First-principles data

Pca2₁ ZrO₂ with 6.25% Sc on cation sites, compensated by vacancies on 1.56% of O sites, (111) film, in-plane biaxial strain +2%, a single quasi-random Zr₃₀Sc₂O₆₃ configuration, best (lowest) unconstrained path found for reversing P in 32 f.u.
functional: r2SCAN+rVV10
cell volume per cation at the saddle point: 34.36 Å³
calculated band-gap energy (at the transition state): 4.1 eV

a-Al₂O₃ (7.2 OH/nm²), reaction O-H* + MoO2Cl2 → O-MoO2Cl* + HCl at a full inhibitor layer of pivalic acid (bound by tBuCOOH + OH* → C5H9O2* + H2O; 3.6 per nm²), less one molecule per cell,, at a gas pressure of 10 Pa, in a 1.11 nm² simulation cell
functional: transition-state theory on rev-vdW-DF2//r2SCAN+rVV10
remark: not checked against measurements; from a constrained structure, not a true saddle; one patch of a glass that a learned potential made; the slab has a lower form; the true top may be higher; with estimated vibrations
Arrhenius activation energy for reaction from the adsorbed state (400 °C): 0.98 eV
log k (base 10, k in s⁻¹) for the surface reaction from the adsorbed state at 400 °C: 5.9
log10 of the reaction probability at 400 °C: -5.7

amorphous indium gallium zinc oxide (In:Ga:Zn = 1:3:2 in atomic ratio) with interstitial hydrogen
functional: r2SCAN meta-GGA
remark: a learned potential made the glass; not checked against measurements
SD over sites of the lowest one-hop proton transfer barrier to another O, charge state +1: 0.23 eV

SiF(ads) + H(ads) → HF(ads) + Si(ads) on Co/Si-terminated CoSi(100)
functional: r2SCAN+rVV10//rev-vdW-DF2
remark: the same calculation in rev-vdW-DF2 missed its lab check; the slab's lower magnetic state isn't used
energy barrier measured from the isolated adsorbed reactants: 1.81 eV

the reaction MoF6(g) + 3/2 N2H4(g) → Mo(s) + 3/2 N2(g) + 6 HF(g)
functional: r2SCAN+rVV10//rev-vdW-DF2
remark: this method missed its lab check, putting depositions too far uphill
reaction energy from total electronic energies: 1.45 eV
Gibbs reaction energy at 200 °C, all gases at 1 bar each: -2.26 eV
Gibbs reaction energy at 300 °C, all gases at 1 bar each: -2.95 eV
Gibbs reaction energy at 400 °C, all gases at 1 bar each: -3.66 eV

Al₃Sc in Pm-3m, substrate-free layer, 0.71 nm thick, parallel to the (111) plane, slab of 3 atomic layers, ordered N adlayer (3.5 atoms/nm²) on the top surface, 300 K, transport along [1-21]
functional: RPBE on rescaled r2SCAN geometries
remark: not checked against measurements
ballistic conductance per unit width: 4.28 G₀/nm
specific ballistic conductance Gb/A: 0.463 ×10¹⁵ S/m²
ballistic G/A as a fraction of the bulk value: 0.833
fraction of bulk conductivity at the same constant scattering time: 0.348
G_bal/G_bal,clean along the same crystal direction: 1.32

an isolated pair of neutral C and Tc atoms, lowest electronic state found
functional: scalar-relativistic r2SCAN
energy of the next electron configuration found above the lowest at 1.3 Å separation: 0.04 eV
energy of the next electron configuration found above the lowest at 1.4 Å separation: 0.18 eV

Al₂SiO₅ glass, reaction Si-O + NH3 → Si-NH2 + H-O of one molecule with one Si-O bond, at one 1.6 Å bond picked for a low product, with the attacked Si bonded to 4 O, and the leaving O to 1 Si and 1 Al at an angle of 156° to the bond, with the molecule beside it, before it reacts
functional: r2SCAN+rVV10
remark: a learned potential made the glass; other bonds change too
net atomic charge on the attacked Si (Bader): 3.24 e
Bader charge on the leaving O atom: -1.63 e
AIM charge on the nitrogen atom from the reactant molecule: -1.34 e
Bader charge on the transferred H atom: 0.46 e

5-layer stack of WS2 in AbA BcB CaC AcA CbC stacking, site order: bottom to top, uppercase = anion
functional: DFT-LDA
remark: not checked against measurements
ΔV (electrostatic potential averaged over atomic sites, layer 2 − layer 1, counted from the bottom): -66.8 mV
ΔV (electrostatic potential averaged over atomic sites, layer 3 − layer 2, counted from the bottom): -79.1 mV
ΔV (electrostatic potential averaged over atomic sites, layer 4 − layer 3, counted from the bottom): -0.8 mV
ΔV (electrostatic potential averaged over atomic sites, layer 5 − layer 4, counted from the bottom): -90.0 mV

an adlayer of atomic P on Si-terminated Mo5Si3(110), 1.01 nm² cell
functional: optB88-vdW//rev-vdW-DF2
remark: not checked against measurements
mean reaction energy per adsorbate for forming the adlayer from PH₃(g) and H₂(g), at 15.9 nm⁻²: -0.33 eV
mean reaction energy per adsorbate for forming the adlayer from PH₃(g) and H₂(g), at 16.9 nm⁻²: -0.30 eV
mean reaction energy per adsorbate for forming the adlayer from PH₃(g) and H₂(g), at 17.9 nm⁻²: -0.23 eV

(114)[1-10] symmetric tilt grain boundary in θ-CuAl2
functional: r2SCAN meta-GGA
remark: not checked against measurements; may include another fault beside the boundary
GB energy: 0.217 J/m^2
ΔV/A: 0.00 angstrom

a-InGaZnO₄ model prepared by cooling at 270 K/ps, interstitial H (charge 0; as H on metal; nearest metals Zn at 1.7 Å, In at 2.1 Å, Ga at 2.7 Å, Zn at 2.8 Å and Ga at 3.0 Å)
functional: r2SCAN meta-GGA
remark: not checked against measurements; a learned potential made the glass; the structure isn't a minimum in HSE06; this form is never the stable one in HSE06
standard deviation σ of the entire In, Ga and H hyperfine pattern in ESR: 27.6 mT
overall ESR hyperfine broadening from In, Ga and H nuclei (standard deviation σ, single dominant nucleus excluded): 13.6 mT
effective fraction of the ~170-atom cell over which the spin is delocalised (participation ratio): 0.050

one Bi atom on free-standing monolayer 1H-WSe2 with two neighbouring Se vacancies in the upper face, where it lands from below
functional: r2SCAN+rVV10
q_Bader(Bi): 0.07 e
Hirshfeld-partitioned spin magnetization on Bi: 2.67 μB
total spin magnetic moment: 3 μB
r_min(Bi–Se): 3.70 angstrom

gaseous borazine, N atom (bonded to H and 2 B; one of 3 alike), isolated gas-phase molecule
functional: r2SCAN on r2SCAN+rVV10 geometries
N Bader charge (ground state): -1.91 e
net Bader charge of the core-ionized nitrogen atom, core-hole charge included: -1.52 e

NH₂/RuSi(110), CsCl-type, Ru/Si-terminated surface, 0.97 nm² surface supercell
functional: rev-vdW-DF2
remark: at best metastable in rev-vdW-DF2; lies above a mixture of thinner and denser layers in rev-vdW-DF2
electron work function at a surface coverage of 13.4 nm⁻²: 3.23 eV
adsorbate Bader charge, averaged over the adlayer, at 13.4 adsorbates/nm²: -0.61 e

MgO in Fm-3m, interstitial H next to interstitial H, charge 0, C3v symmetry, local vibrational mode: the highest of 4, mainly a stretch of H-H
functional: r2SCAN meta-GGA
remark: the structure may be metastable in r2SCAN; the structure changed as it relaxed
proportion of the vibrational mode's kinetic energy carried by one atom of the defect's hydrogen pair: 0.67
fractional contribution to the mode's kinetic energy from the defect's other hydrogen atom: 0.33
angle between ⟨111⟩ and the displacement of one of the two H atoms in the defect: 0 degrees